DFT results

compound, case, theory, remark, result
a-SiO2 (4.1 OH/nm²), "C atom (in C2H8NSi; bonded to 3 H and N; one of 2 alike) of the adsorbed product of the step O-SiH(NMe2)2* → O-SiH2(NMe2)* + MeN=CH2 (earlier: SiH(NMe2)3 binds at O-H and loses NMe2 as HNMe2), coverage 0.69 × 10¹⁴ cm⁻²", r2SCAN ΔSCF on r2SCAN+rVV10 geometries, "not checked against measurements; one small patch, and a learned potential made the glass; the surface is metastable, as it has a lower form; the product may have lower forms", core-level C 1s binding-energy shift (relative to C bonded to 3 H and N in gaseous SiH(NMe2)3) 0.27 eV
clean monoclinic HfO2(001) surface, "C atom (bonded to 3 H and C; one of 3 alike) of intact adsorbed GaEt3, coverage 0.95 × 10¹⁴ cm⁻²", HSE06 ΔSCF on r2SCAN+rVV10 geometries, "not checked against measurements; the surface is metastable, as it has a lower form", core-level C 1s binding-energy shift (relative to C bonded to 3 H and C in gaseous GaEt3) -0.52 eV